DFT results

With PET-OMat-S (machine-learned potential), we obtain for GaV5 (#65) a ΔHf of -0.12 eV/atom.

With DFT-HSE06, we obtain for Cl6GaLuRb2 (#148) a ΔHf of -2.00 eV/atom.

Calculations on As2Cs4Zn (#166) with DFT (LDA) yield a ΔHf of -0.48 eV/atom.

With DFT (LDA), we obtain for Pb3Se2Sn3Te4 (#12) (remark: doubtful: it includes the strain energy of another functional's geometry) a ΔHf of -0.38 eV/atom.